Calculated properties

Compound & Symmetry & System & Functional & Remark & Surface energy [J/m2] & experiment \\
\hline
AlAs (aluminium arsenide) & - & (110)-oriented surface, 10.1 Å thin film & LDA & doubtful: it includes the strain energy of another functional's geometry & 0.90 & - \\
marcasite iron ditelluride(010) & - & 9.4 Å thin film & r2SCAN & doubtful: it includes the strain energy of another functional's geometry & 0.95 & - \\
Zn$_{2}$Mg$_{2}$STe$_{3}$(010) & Cm, no. 8 & 6.4 Å thin film & PET-OMAD-S (machine-learned potential) & - & 0.33 & - \\
MgZnO2 & P3m1 & (11-20) surface, 4.9 Å film & PBE & doubtful: it includes the strain energy of another functional's geometry & 1.35 & - \\
Ag (metallic silver) & - & (111)-oriented surface, 16.4 Å thin film & PBE & doubtful: it includes the strain energy of another functional's geometry & 0.71 & Ag (Fm-3m): mean surface energy 1.14 J/m² \\
L10 NiCu & P4/mmm & (110) surface, 10.5 Å film & SevenNet-0 (machine-learned potential) & - & 1.68 & - \\
NiTiGe(010) & Pnma, no. 62 & 7.5 Å thin film & PBE & - & 2.16 & - \\
rock salt silver monobromide(001) & - & 14.6 Å thin film & SevenNet-l3i5 (machine-learned potential) & - & 0.10 & - \\
FeSe (iron monoselenide) & P6$_{3}$/mmc, no. 194 & (11-20)-oriented surface, 5.6 Å thin film & MACE-MPA-0 (machine-learned potential) & - & 0.52 & - \\
Ga2AlN3 & Imm2 & (010) surface, 14.3 Å film & revPBE & doubtful: it includes the strain energy of another functional's geometry & 1.72 & - \\
Zr$_{2}$CSn MAX phase(11-20) & P6$_{3}$/mmc, no. 194 & 5.1 Å thin film & PBE & - & 1.86 & - \\
HgCdSTe(11-20) & R3m, no. 160 & 4.4 Å thin film & PBEsol & - & 0.16 & - \\